Crystal  Case  Functional  Quadrupole coupling eQVzz/h of ²⁷Al [MHz]  Field-gradient asymmetry η  Net spin on the atom (in its Voronoi cell) [electrons]  Net s spin on the atom (in its PAW sphere) [electrons]  Net p spin on the atom (in its PAW sphere) [electrons]  Net d spin on the atom (in its PAW sphere) [electrons]
AlN  C in an interstitial position (C(i)), charge +1, spin 1/2, about Cs symmetry, nucleus: Al with 4 N at 1.84 to 1.91 Å, 1.91 Å from the atom with the most spin  HSE  15.5  0.34  0.000  -0.001  -0.002  0.001